PET-OMAD-S (machine-learned potential) gives SrPt2Si (space group P6_222) a stiffness matrix element C44 of 52.03 GPa, a Poisson's ratio (Hill) of 0.344, a longitudinal sound velocity vl (polycrystalline) of 4.168 km/s, an aggregate shear-wave velocity VS of 2.035 km/s and a ΘD (elastic) of 251.5 K.
HSE06 predicts that HfTiZnN (space group Cmcm) has a V/N of 13.7 Å^3/atom.
HSE06 predicts that the Rb2ZrCl4Br2 (101) surface (space group I4/m) (17.9 Å thick layer) has a VBM depth below vacuum of 7.60 eV.
HSE06 gives LiAgLu2Te4 (space group P2/m) an energy relative to the composition-weighted average of LiLuTe2 and AgLuTe2 in their P-3m1 forms of 1.198 meV per atom.
HSE06 gives the FrCuAs (010) surface (space group C2/m) (4.1 Å thick layer) (remark: doubtful) an E_vac − E_CBM of 2.70 eV.
PBEsol gives the TaPt5 (100) surface (space group Cmmm) (9.8 Å thick layer) an E_vac − EF of 5.22 eV.
HSE06 predicts that the Mg2Y3In (110) surface (space group P4/mmm) (10.6 Å thick layer) has an electronic DOS in a window of about ±0.2 eV centered on the Fermi energy of 0.944 states/eV per atom.
optB88-vdW gives HfZrSe2Te2 (space group P3m1) (remark: doubtful) an electronic DOS in a window of about ±0.4 eV centered on the Fermi energy of 0.285 states/eV per atom.
PET-OMat-S (machine-learned potential) gives the Mg2AgInS4 (010) surface (space group Cm) (10.1 Å thick layer) a γ_surf of 0.42 J m-2.
r2SCAN gives In2Ga2BAs5 (space group Cm) a V/N of 22.8 Å^3/atom.
r²SCAN+SOC predicts that Se substituting for S in a sheet of CoTeS (1 in 12) (remark: doubtful) has an E_vac − EF of 4.58 eV.
N12 predicts that Sc3CoAu2 (space group P4/mmm) (remark: doubtful: it includes the strain energy of another functional's geometry) has an E_form of -0.56 eV atom⁻¹.
PBEsol predicts that a neutral aluminum vacancy in ordered Ga1.5Al0.5NAs (space group Pm) (32-atom supercell, referenced to the pure elements) has a formation energy of 1.25 eV.
PBEsol gives ordered In0.75Al0.25P0.5As0.5 (space group C2) a computed largest gap near EF of 0.647 eV and a computed E_gap (HOMO-LUMO) of 0.647 eV.
r2SCAN predicts that Li substituting for W in WO3 (space group P4/nmm) (1 in 8) (remark: doubtful: two programs disagree under PBEsol) has a largest single-site spin moment (m_max) of 1.366 μ_B.
HSE06 gives a neutral Si vacancy (site 8 of 8) in SnSi8C (space group P1) (30-atom cell, from the pure elements) (remark: doubtful: it includes the strain energy of another functional's geometry) a formation energy of 4.26 eV.
SOGGA predicts that a (110) surface slab of SrFeN2 (~9 Å thick, indexed on the ordered crystal's axes) has an E_vac − EF of 2.07 eV.
SCAN predicts that the ordered In0.5Al0.5As0.5Sb0.5 (110) surface (space group Pmn2_1) (3.7 Å thick layer) has a computed minimum vertical band gap of 1.932 eV.
r2SCAN predicts that a (110) surface slab of Fe3PtNi2 (~7 Å thick, indexed on the ordered crystal's axes, outermost Fe replaced by Ru) has a net magnetization of 1.55 μ_B/atom.
HSE06 predicts that zinc at the mercury position (site 1 of 2) in LiHg2AlSe4 (space group I-4) (site fraction 1/10) has a ΔE_sub of -1.09 eV.
PBEsol predicts that the Pt4ZnAl3 (100) surface (space group I4/mmm) (10.0 Å thick layer) has an E_vac − EF of 5.02 eV.
r2SCAN predicts that the Mg2LaPd (100) surface (space group Cmcm) (10.7 Å thick layer) has an E_vac − EF of 3.21 eV.
r²SCAN+D3(BJ) predicts that a neutral rubidium vacancy (4-fold site) in Rb3PtO4 (space group I4/mmm) (supercell size: 32 atoms) has an electronic DOS in a window of about ±0.4 eV centered on the Fermi energy of 0.975 states/eV per atom.
PBEsol gives the RhCo2Ni (110) surface (space group P4mm) (7.2 Å thick layer) a γ_surf of 2.65 J m-2.
HSE12 gives the BaOsCoO6 (11-20) surface (space group P312) (5.1 Å thick layer) a computed E_gap of 2.62 eV.
LDA gives a neutral arsenic vacancy (site 2 of 4) in Ga2Al5BAs8 (space group Fmm2) (32-atom supercell, referenced to the pure elements) (remark: doubtful: it includes the strain energy of another functional's geometry) a formation energy of 4.01 eV.
LAK predicts that the (10-10) surface of Pb4Cd2Se5Te (space group P-3m1) (11.0 Å film) (remark: doubtful: it includes the strain energy of another functional's geometry) has a γ_surf of 0.33 J m-2.
TM predicts that lead at the antimony position (site 1 of 2) in Sc8BiSb5 (space group I-4) (site fraction 1/10) has an electronic DOS in a window of about ±0.4 eV centered on the Fermi energy of 0.944 states/eV per atom.
r²SCAN-L gives a neutral platinum-on-silver antisite (next to 8 Ag and 4 Pt) in Pt7Ag5 (space group P2/m) (supercell size: 24 atoms) an electronic DOS in a window of about ±0.4 eV centered on the Fermi energy of 0.900 states/eV per atom.
PBEsol predicts that the MnFeNi2 (110) surface (space group Pmmm) (8.1 Å thick layer) (remark: not the ground state) has a net magnetization of 1.75 μ_B/atom.
MS1 gives CsAsS3 (space group Immm) a hole conductivity effective mass (directional harmonic mean) of 1.635 m₀.
PBEsol gives LaBrI2 (space group P2_1/m) a V/N of 35.0 Å^3/atom.